monoclinic ZrO2 in P21/c, Ge on Zr's site next to Mg on Zr's site, charge -1, spin 1/2, about C1 symmetry, nucleus: Zr with 7 O at 2.05 to 2.31 Å, 3.64 Å from the atom with the most spin
functional: PBEsol on HSE06 geometries
remark: this charge is never the stable one; the isotropic part is numerically unsure by about 3 MHz; the isotropic part lacks core polarization
⁹¹Zr isotropic hyperfine coupling constant: 3.93 MHz